First-principles data

[PET-OMat-S (machine-learned potential)] CaLaRu2Sn2 [P4mm], Bi on the Sn site (site 2 of 2), 1 of 8 replaced: substitution energy E_sub = 0.38 eV